DFT results

rev-vdW-DF2 gives the reaction cyclo[C(C(CH2)2)CH(O)CHC(C)CHCH]* → cyclo[C(C(CH)(CH2))CH(O)CHC(C)CHCH]* + H* on Ru(0001) (remark: not checked against measurements) a reaction energy relative to isolated adsorbed species, without coadsorbate interactions of 0.25 eV.

optB88-vdW//rev-vdW-DF2 gives cyclo[C(CH2CH3)CH2CH2CH2CH2CH]* → cyclo[C(CH2CH3)CH2CH2CH2CHCH]* + H* on Mo(111) (remark: not checked against measurements) a reaction energy relative to isolated adsorbed species, without coadsorbate interactions of -0.44 eV.